Calculated properties

crystal  space group  theory  mean Bader charge (Ba) [e]  mean Bader charge (Cr) [e]  mean Bader charge (Se) [e]  mean Bader charge (O) [e]
BaCrSeO6  C2  r2SCAN meta-GGA  1.71  2.06  2.86  -1.10